## zincblende Ge0.5Si0.5, Mn in an interstitial position (Mn_i)
HSE06 results
remark: a lower state may be missing; this method missed its lab check
most positive stable charge: 2 e
lowest value of q among the stable charge states: 0.00 e